| Compound | Symmetry | Method | Result | experimental value |
|---|---|---|---|---|
| TiHfPb2O6 | I4mm | HSE06 | theoretical smallest direct gap 3.87 eV | - |
| SrI2 (strontium iodide) | Pnma | HSE06 | theoretical smallest direct gap 4.70 eV | - |
| TiSi2O6 | C2/c | HSE06 | theoretical smallest direct gap 6.22 eV | - |
| MgGa2O4 | R-3m | HSE06 | theoretical smallest direct gap 2.97 eV; crystal density 4.71 g/cm^3 | MgGa2O4 (spinel, Fd-3m): density 5.298 g/cm³ (X-ray density) |